First-principles data

r2SCAN run on Sc2Au2Zn15 (R-3m) finished: shortest Zn–Zn bond length = 2.47 Å, first-neighbor distance r(Au–Zn) = 2.64 Å, first-neighbor distance r(Sc–Au) = 2.94 Å